Q: What does DFT-r2SCAN give for Ga5Mn8Li3 [Pm-3m]?
A: The shear modulus of elasticity is 43 GPa and the Young's modulus of elasticity is 106 GPa.

Task: estimate the r²SCAN+U+rVV10 result for Fe3(OH)9·H2O [P21].
Answer: E_f -1.26 eV per atom

Task: estimate the DFT-r2SCAN result for AlCo2Si2 [P3m1].
Answer: shear modulus of elasticity 120 GPa and Young's modulus of elasticity 300 GPa

Q: What does DFT-r2SCAN give for CuYBaO3 [Cmce]?
A: The computed minimum direct band gap is 3.03 eV.

Task: estimate the r²SCAN+rVV10 result for TaCO4 [R-3m].
Answer: cell volume per atom 14.8 A^3/atom

Q: What does r²SCAN+U give for In10Fe4MnCu5O25 [Amm2]?
A: The ρ_calc is 6.24 g/cm^3 and the energy relative to competing phases is 11 meV per atom.

Task: estimate the DFT-r2SCAN result for Sr4ON2 [P2_1/c].
Answer: ρ_calc 4.36 g/cm^3, energy relative to competing phases 46 meV per atom and cohesive energy 4.09 eV per atom

Q: What does DFT-r2SCAN give for Mn3Co3Ga2 [Pmmm] (remark: the magnetic order is undecided)?
A: The largest local moment is 3.58 μ_B, the saturation magnetization is 1.75 T, the abs((N_↑ − N_↓)/(N_↑ + N_↓)) at EF is 22 % and the min(E_non-FM) − EFM is 2 meV per magnetic atom.

Task: estimate the r²SCAN+rVV10 result for Ta4MnCo3Te8 [P3m1].
Answer: computed band-gap energy 0.00 eV

Q: What does DFT-r2SCAN give for Fe2Al2Si3 [I4/mmm]?
A: The largest local moment is 0.62 μ_B, the saturation magnetization is 0.00 T, the abs((N_↑ − N_↓)/(N_↑ + N_↓)) at EF is 0.00 % and the min(E_non-FM) − EFM is -20 meV per magnetic atom.

Q: What does r²SCAN+U give for colquiriite-type FeCaLiF6?
A: The cell volume per atom is 12.3 A^3/atom.

Task: estimate the DFT-HSE06 result for Sr2Ge [Fm-3m].
Answer: computed minimum direct band gap 0.76 eV

Q: What does DFT-r2SCAN give for the (103) surface of Ti4FeCoPd3Sn4 [P42mc]?
A: The γ_surf is 1.62 J m⁻².

Task: estimate the DFT-r2SCAN result for Th2FeRuC2H2 [Pmmm].
Answer: cell volume per atom 13.4 A^3/atom

Task: estimate the r²SCAN+U result for FeNi6O7 [C2].
Answer: largest local moment 3.33 μ_B, saturation magnetization 0.00 T and min(E_non-FM) − EFM -100 meV per magnetic atom

Q: What does r²SCANh give for β-CoSO4?
A: The computed band-gap energy is 3.82 eV.

Task: estimate the r²SCANh result for Cr3Fe5Ni3CuO16 [Cm].
Answer: energy gap at the r²SCANh level 2.20 eV and offset of the lowest direct bandgap above the fundamental bandgap with the r2SCANh hybrid functional 0.04 eV

Task: estimate the DFT-r2SCAN result for Ru2ScGe2 [I4/mmm].
Answer: shear modulus of elasticity 49 GPa and Young's modulus of elasticity 134 GPa

Q: What does r²SCAN+U give for LaMoO4 [P4/nmm]?
A: The net magnetization is 0.00 μB/atom.

Q: What does DFT-HSE06 give for ZrCu2O4 [I4_1/a]?
A: The computed band-gap energy is 3.16 eV.

Task: estimate the DFT-r2SCAN result for Ti3Ta2NbMn6Ge5Si [Amm2] (remark: the magnetic order is undecided).
Answer: net magnetization 0.00 μB/atom

Task: estimate the DFT-r2SCAN result for Sr9La6Al6Re2Tc2O35 [C2/m].
Answer: largest local moment 1.39 μ_B and saturation magnetization 0.00 T

Q: What does DFT-r2SCAN give for Zn3Cu2Os [Cmmm]?
A: The ρ_calc is 11.07 g/cm^3, the energy relative to competing phases is 135 meV per atom, the cohesive energy is 3.36 eV per atom and the D(EF) is 0.21 per eV per atom.

Task: estimate the r²SCAN+DMFT at 600 K with a fixed double counting, paramagnetic result for VTiSr2N4 [P4/nmm] (double counting: fixed, bands: r2scan, kelvin: 600).
Answer: computed paramagnetic-phase band gap from dynamical mean-field theory 0.0 eV and DMFT long-time local moment along one axis in the paramagnetic state, maximum over sites 0.88 μ_B

Q: What does DFT-r2SCAN give for Ru2Ca2O7 [Ima2]?
A: The resultant moment per magnetic site with spin orientations relaxed is 0.00 μ_B.

Task: estimate the r²SCAN+rVV10 result for MoGeBi [P4/nmm].
Answer: net magnetization 0.00 μB/atom

Task: estimate the r²SCAN+U result for W2TiO6 [P3m1].
Answer: ρ_calc 8.59 g/cm^3 and energy relative to competing phases 149 meV per atom

Q: What does r²SCAN+U give for PdNiBa2O5 [C2/m]?
A: The largest local moment is 0.86 μ_B, the saturation magnetization is 0.00 T and the min(E_non-FM) − EFM is -8 meV per magnetic atom.

Q: What does r²SCAN+rVV10 give for GaSiSb [Pm]?
A: The ρ_calc is 4.73 g/cm^3, the cohesive energy is 3.63 eV per atom and the D(EF) is 0.021 per eV per atom.

Q: What does r²SCAN+U give for Fe8Zn3CuO16 [P-4m2]?
A: The E_f is -1.62 eV per atom.

Q: What does r²SCAN+U give for TcVTi4BaNaO14 [R3]?
A: The E_f is -2.82 eV per atom.

Q: What does r²SCAN+rVV10 give for CuCsTe3 [C2/c]?
A: The net magnetization is 0.00 μB/atom.